crystal; symmetry; system; theory; remark; result
VWCN; P3m1; +1.6% uniaxial strain along [11-20], other dimensions held; DFT (PBEsol); doubtful; "electron-phonon coupling strength λ 0.121; electronic MFP λe (T = 300 K) 15.04 nm"
CaAgSbO4; I-4; -; vdW-DF-cx; doubtful: it relaxed to a cell whose proportions differ from the given one's by over 8%; cell volume per atom 19 Å^3/atom
TiMo5Ir2 intermetallic; P-4m2; -; DFT (PBEsol); -; lowest optical phonon frequency at Γ (imaginary shown as negative) 83.20 cm^-1
SrMgRh2N2; P4/mmm; -; HSE06 hybrid DFT; -; electronic DOS in a window of about ±0.2 eV centered on the Fermi energy 0.285 states/eV per atom